Calculated properties

PBEsol predicts that Cu4Ga4SeSTe6 (Pm, #6) has a volume of 21.2 Å³/atom.
WC predicts that Ag4PbBi (F-43m, #216) has a formation energy of 0.03 eV/atom.
HSE06 gives MgAc2O4 (I4/mmm, #139) a calculated smallest direct gap of 4.089 eV.
B3LYP gives SnGeSSe (P21/m) (-1% biaxial strain in the (001) plane) a calculated smallest direct gap of 1.980 eV.